Simulation summary

With Pollmann-Büttner model on r²SCAN, with the ions' screening, we obtain for NaInS2 (I-42d) a direct exciton binding energy including phonon screening of 0.0946 eV and a radius of the direct exciton with lattice screening of 11.3 Å.
Calculations on Th2Al (I4/mcm) with r²SCAN+rVV10 yield a transport spin polarisation P_t (negative for minority spin) of 0.0 %, a root-mean-square Fermi speed ⟨v_F²⟩^(1/2) of 4.22 10⁵ m/s, a minimum plasma frequency over all directions of 3.55 eV, a ρλ product of 13.6 10⁻¹⁶ Ω m², a ρ_0λ along the optimal transport axis of 9.4 10⁻¹⁶ Ω m² and a resistivity × electron MFP, worst axis of 17.6 10⁻¹⁶ Ω m².
With isotropic Eliashberg theory in PBEsol, we obtain for Pd4BiAs3 (Imm2) a superconducting transition temperature from isotropic Eliashberg theory of 0.6 K.
Calculations on RbBiW2O8 (C2/c) with r²SCAN+rVV10 yield a pressure dependence of the mean index of refraction d⟨n⟩/dP of 7.05 10⁻³ per GPa, a stress-optical constant C_max of 6.73 per TPa, a maximum M_2 (longitudinal acoustic mode) of 11.8 10⁻¹⁵ s³/kg and a largest Brillouin scattering figure of merit n⁷p²/ρv of 319.4 10⁻⁹ m² s/kg.
Calculations on YRhH3 (Pm-3m) with PBE yield a magnetic moment of 0.00 Bohr magnetons per atom.
With PBEsol, we obtain for Ca3BN4 (Cmmm) a volume per atom of 13.9 Å³/atom.
Calculations on CeRh6Si4 (P-6m2) with PBE yield a magnetic moment of 0.00 Bohr magnetons per atom.
With an independent-particle absorption spectrum (r²SCAN, shifted to HSE06's gap), we obtain for Ba2ZnBr6 (Fm-3m) an optical absorption edge taken at α = 1 μm⁻¹ of 4.84 eV, an ε_∞ (IPA) of 3.83, a ν_d of 29.3, a polarization anisotropy of the absorption onset of 0.00 eV and a calculated optical absorption edge minus bandgap of 0.55 eV.
With r2SCAN, we obtain for KCO2(NO3) (Pm) a volume per atom of 16.9 Å³/atom.
Calculations on Tl2CdSe2 (Ibam) with r²SCAN+rVV10 yield a magnetic moment of 0.00 Bohr magnetons per atom.
With phonons alone in r²SCAN, at 300 K, we obtain for ScRh2In (Fm-3m) an electron mean free path λ at 300 K (r2SCAN) of 40.4 nm.
Calculations on indium monotelluride (P63/mmc) with r²SCAN+rVV10 yield an effective mass of electrons of 0.28 mₑ. In the lab, InTe (tetragonal, I4/mcm) shows an electron mass of 0.09 m_e.